Computed values

When a surface Zn atom (bonded to 3 O, and to I of the adsorbate; level with the adsorbate-free surface's top heavy atom) beside reacted SiH2I2 (split into H2ISi (on O and Zn) and I (on Zn)) on wurtzite (B4) ZnO with a bare (10-10) surface (0.75 nm⁻² coverage) is calculated with r2SCAN+rVV10 (remark: other products may be lower), the shortest Zn–O bond is 1.89 Å, the maximum Zn–O bond length is 2.00 Å and the bond length between surface Zn and adsorbate I is 2.82 Å.

We ran transition-state theory with Eckart tunneling on ωB97M-V//ωB97X-D3(BJ) on the gas-phase protolysis W((CH3)3CN)2(N(CH3)2)2 + N2H4 → W((CH3)3CN)2(N(CH3)2)(NH2NH) + HN(CH3)2 (remark: this method missed its lab check on rates) and found that its base-10 logarithm of the limiting high-pressure rate constant k_∞ in cm³ molecule⁻¹ s⁻¹ at 100 °C is -20.8, its base-10 logarithm of the limiting high-pressure rate constant k_∞ in cm³ molecule⁻¹ s⁻¹ at 200 °C is -19.8, its base-10 logarithm of the limiting high-pressure rate constant k_∞ in cm³ molecule⁻¹ s⁻¹ at 300 °C is -19.0 and its base-10 logarithm of the limiting high-pressure rate constant k_∞ in cm³ molecule⁻¹ s⁻¹ at 400 °C is -18.5.

We ran LAK on r2SCAN geometries on In2O3 (Ia-3) with I on 4.17% of the O sites (1.9×10²¹ cm⁻³) (periodic array of neutral dopants, at the undoped r2SCAN lattice, no spin-orbit coupling) (remark: not checked against measurements) and found that its band velocity at the Fermi surface normalized to the undoped band's (corrected for the dopant array's band folding) is 0.97, its spectral weight of the band crossing E_F after unfolding is 87 %, its I contribution to the band at the Fermi level is 3.1 % and its band weight on replaced host atom (undoped, at FS) is 1.9 %.

We ran r2SCAN+rVV10 on the etch step (*O)3SiF + H2O(g) → (*O)2SiF(OH) + *OH (H2O breaking the Si-O back bond) on α-cristobalite SiO2(101) with 4.9 NH2 per nm² (lateral cell size: 1.63 nm²) (remark: the surface is metastable, as it has a lower form) and found that its zero-point energy correction to the barrier relative to the adsorbed reactant is -0.10 eV, its ΔZPE (separated reactants → TS) is 0.00 eV, its zero-point energy correction to the adsorption energy prior to reaction is 0.1 eV and its ZPE correction to the reaction energy (separated reactants → product) is 0.10 eV.

When a C atom (in C9H21O3Ti; bonded to 3 H and C; one of 6 alike) of reacted Ti(OiPr)4 (split into C9H21O3Ti (on O and Zr) and C3H7O (on Zr)) on bare monoclinic-phase ZrO2 (-111) substrate (0.56 nm⁻² coverage) is calculated with HSE06 ΔSCF on r2SCAN+rVV10 geometries (remark: its lab check passed, but had no case like this; other products may be lower), the C 1s binding energy (referenced to the vacuum level of the adsorbate-free surface, calibrated to one measured line) is 290.02 eV.

We ran LAK on r2SCAN geometries on a Zn atom (bonded to 4 O at 1.91 to 1.99 Å) in amorphous InZnO_x (In/Zn = 1/3) (quenched sample no. 6, free of defects) (remark: such values missed their lab check; a learned potential made the glass) and found that its zinc-67 quadrupolar coupling C_Q is 22.7 MHz.

We ran hybrid DFT (HSE06) on interstitial O near the interface of amorphous La2O3 on amorphous SiO2 (4.4 Å into the amorphous La2O3 from interface 1, bonded to 2 La + 1 Si at charge +2, bonded to 2 La + 1 Si at charge -2) (remark: one site in one model; the defect moves or rebonds away from this site; its depth differs with its charge) and found that its net spin moment of the cell at charge -2 is 0.00 μ_B, its nearest-neighbour distance of the O atom (O–Si), q = -2 is 1.612 Å and its net atomic charge on the O atom from IAO population analysis, charge state -2 is -0.84 e.

When a free-standing α-PbO2-type (Pbcn) SnO2(001) slab with 3 cation layers (indexing cell: 4.7 × 5.7 × 5.2 Å, adsorbates: none) is calculated with r2SCAN+rVV10 (remark: not checked against measurements; the k-mesh can miss a band edge), the depth of the bulk conduction band minimum below the mean vacuum level of the two faces is 6.31 eV.

We ran r2SCAN ΔSCF on HSE06 geometries on an O atom (bonded to 1 C at 1.24 Å and 1 In at 2.28 Å with an angle of 128°; bonded to the added C; 1.5 Å into the amorphous InGaZn4O7 from the interface) at C on O's site with added H (charge +7; 2.8 Å into the amorphous InGaZn4O7 from the interface) in a stack of bilayer of a-Al2O3 on top of a-InGaZn4O7 (remark: atoms' shifts narrowly missed their lab check; one small model of the interface; includes a wider rearrangement of the stack; an unsure alignment; atoms move off their sites) and found that its O 1s binding energy shift relative to the average inside the defect-free amorphous InGaZn4O7 is 2.76 eV.

We ran DFT (r2SCAN) on the H_{i}-La_{Hf} complex in ordered Hf0.5Zr0.5O2 (Pc) (ferroelectric orthorhombic phase with alternating (001) planes of Hf and Zr, q = -2) and found that its O Bader charge averaged over 2 atoms located 3.1 Å from the center of the defect is -1.35 e, its O Bader charge averaged over 3 atoms located 3.3 Å from the center of the defect is -1.33 e, its Bader partial charge q on one oxygen atom lying 3.4 Å from the defect center is -1.35 e, its Bader partial charge q on one oxygen atom lying 3.5 Å from the defect center is -1.35 e and its Bader partial charge q on one oxygen atom lying 4.3 Å from the defect center is -1.30 e.

When a Sn monomer on Rh(110) is calculated with DFT-PBEsol (remark: the same calculation in r2SCAN+rVV10 missed its lab check on barriers), the minimum activation energy for surface diffusion by hopping is 0.447 eV, the surface migration energy by the hopping mechanism, second easiest direction is 1.352 eV and the surface exchange barrier is 0.943 eV.

When Zn/Hf co-substituted wurtzite Al0.67Sc0.33N with cation-site fractions of 4.17% Zn and 4.17% Hf (zero stress, single Al28Sc16Hf2Zn2N48 SQS, lowest-energy unconstrained switching path found, 48 f.u. reversed) is calculated with HSE06 on r2SCAN+rVV10 geometries (remark: not checked against measurements), the switching barrier E_b is 53.3 meV per formula unit.

We ran r2SCAN on r2SCAN+rVV10 geometries on a Zn atom (bonded to 2 C, and to Ru of the surface) of intact adsorbed ZnEt2 on Ru(0001) with a quarter monolayer of atomic oxygen adsorbed at hcp hollows in a (2×2) arrangement (0.57 nm⁻² coverage) (remark: at best metastable, as a reacted form is lower) and found that its ground-state q_Bader(Zn) is 0.80 e, its Bader atomic charge q(Zn) in the core-hole final state, hole charge counted is 1.24 e and its increase in the adsorbate's Bader electron population with the core hole (an overestimate of the charge transfer) is 0.48.

We ran PBEsol ΔSCF on r2SCAN+rVV10 geometries on an O atom (bonded to C, and to 2 La of the surface) of intact adsorbed acetic acid on hydroxyl-terminated hexagonal La2O3(0001) with a surface OH density of 10.0 nm⁻² (0.83 nm⁻² coverage) (remark: its lab check passed, but had no case like this; one of several forms of this termination; the surface is metastable, as it has a lower form; the substrate's O line converged slowly; at best metastable, as a reacted form is lower; a bond of the surface opens; a little less sure, as it converged slowly) and found that its O 1s chemical shift referenced to the substrate's own O 1s line is 2.02 eV.

We ran HSE06 on r2SCAN geometries on a Ga atom (bonded to 5 O; 3.27 Å from the defect) at interstitial H (charge -1; as H on metal; nearest metals Zn at 1.7 Å, In at 1.8 Å, Zn at 2.8 Å, Ga at 3.1 Å and In at 3.2 Å) in In-Ga-Zn oxide (amorphous, 3:1:1 metal atomic ratio) (remark: such values missed their lab check; a learned potential made the glass; usually not the lowest form at this charge) and found that its nuclear quadrupole coupling constant C_Q of ⁷¹Ga is 14.6 MHz.

When the gas-phase dissociative ionization e⁻ + S(NHMe)(NEtMe) → S(NHMe) + NEtMe⁺ (rearranged) + 2 e⁻ is calculated with B2GP-PLYP-D3(BJ)//ωB97X-D3(BJ) (remark: not checked against measurements), the thermodynamic energy threshold E_thr at 0 K is 7.22 eV.

We ran r2SCAN+rVV10 on the etch step Cl2(g) → Cl (on 1 Hf and 1 O) + Cl (on 1 Hf), with the surface's Hf-O parted (Cl2 breaking its Cl-Cl bond) on bare monoclinic HfO2(-111) (1.31 nm² cell) (remark: the saddle covers only a later part of the step) and found that its ZPE correction to the activation energy from the adsorbed state is 0.01 eV and its ΔZPE of the transition state relative to the separated reactants is 0.04 eV.

We ran DFT (r2SCAN) on the point defect Au_{i} in zinc-blende boron nitride (at the global minimum of its migration energy profile) (remark: not checked against measurements) and found that its lowest principal value of the elastic dipole tensor for q = +1, E_F = E_VBM (positive = expansive) is 47.2 eV, its intermediate principal component of the defect elastic dipole in charge state +1, Fermi energy at the valence-band maximum, positive for a defect that expands the host is 49.8 eV and its largest principal value of the elastic dipole tensor in charge state +1 with the Fermi level at the VBM (positive for lattice expansion) is 83.6 eV.

We ran rev-vdW-DF2 on the dissociation of adsorbed MoOCl4 into adsorbed MoCl4 and O on Mo/Si-terminated tetragonal MoSi2(110) (remark: this method puts whole depositions too far uphill) and found that its surface reaction energy ΔE, each adsorbate in its own cell is -0.81 eV.

We ran harmonic transition-state theory on optB88-vdW//rev-vdW-DF2 on the reaction Al(acac)(CH3)* → Al(acac)* + CH3* on Al-terminated NiAl(100) (acac: acetylacetonate) (remark: the same calculation in rev-vdW-DF2 missed its lab check on barriers) and found that its 200 °C forward rate constant, log10(k/s⁻¹) is -1.6, its 300 °C forward rate constant, log10(k/s⁻¹) is 0.9, its 400 °C forward rate constant, log10(k/s⁻¹) is 2.8 and its log10 k_b (s⁻¹ per site, unit coverages) at 300 °C is 5.7.

When a Si atom (bonded to 3 O at 1.60 to 1.66 Å and 1 N at 1.78 Å; 2.4 Å from the defect's centre; 1.1 Å into the amorphous SiO2 from the interface at the N face (000-1) of GaN) at an O vacancy (charge +2; 1.3 Å into the amorphous SiO2 from the interface at the N face (000-1) of GaN) in a stack of GaN with SiO2 films on its polar faces is calculated with PBEsol ΔSCF on HSE06 geometries (remark: atoms' shifts narrowly missed their lab check; one small model of the interface; includes a wider rearrangement of the stack; the frozen core made Si's shifts 12% too large in test molecules), the Si 2p binding energy shift relative to the average inside the defect-free amorphous SiO2 is 0.91 eV, the initial-state component of the Si 2p binding-energy shift, referenced to the average peak position inside the pristine a-SiO2 is 1.62 eV and the final-state shift ΔE_FS(Si 2p) vs. the mean line inside a-SiO2 without the defect is -0.71 eV.

We ran rev-vdW-DF2 on the splitting of Co(CH2CHCH2)(CO)3* into Co(CO)3* and CH2CHCH2* on the silicon-terminated (111) face of CoSi2 already carrying 8.1 adsorbed hydrogen atoms per square nanometer (periodic surface cell of 1.49 square nanometres) (remark: this method missed its lab check on clean surfaces' barriers; the layer has a lower arrangement that the search missed; a lower path may have been missed; any barrier to entering the layer is left out) and found that its apparent activation energy relative to the gas-phase reactant is -0.76 eV.

When helium diffusing interstitially in titanium disilicide (Cmcm) is calculated with DFT (r2SCAN) (remark: not checked against measurements; reaching this path from the most stable site may cost more), the classical migration barrier in the [001] direction (no zero-point correction) is 0.82 eV and the migration energy E_m along [001] including zero-point energy is 0.77 eV.

We ran r2SCAN with semicore states on an In atom (bonded to 5 O at 2.06 to 2.33 Å) in amorphous InGaO_x (In/Ga = 1/5) (quenched sample no. 7, free of defects) (remark: such values missed their lab check, which had only other elements; a learned potential made the glass) and found that its ¹¹⁵In NMR quadrupolar coupling parameter C_Q is 222 MHz.